Task: estimate the HSE result for the (112̄0) surface plane of Pd₂NiGe₄ [R3̄m] (thickness t = 5.8 Å).
Answer: calculated band gap E_g 0.0 eV